DFT results

We ran DFT-PBEsol on the band of the antisymmetric N-C stretch of CH3 bonded to N (mixed with the rock of CH3 bonded to N; one mode per cell) at the reacting site after the step O-H* + O-Hf(C5H5)(NMe2)2* → (O)2Hf(C5H5)(NMe2)* + HNMe2 (earlier: HfCp(NMe2)3 binds at O-H and loses NMe2 as HNMe2) on amorphous SiO$_2$ with a surface OH density of 4.1 nm⁻² (lateral cell size 1.5 nm²) (remark: such values missed their lab check in r2SCAN+rVV10; one small patch, and a learned potential made the glass; the product may have lower forms) and found that its harm. freq. is 1136 cm-1.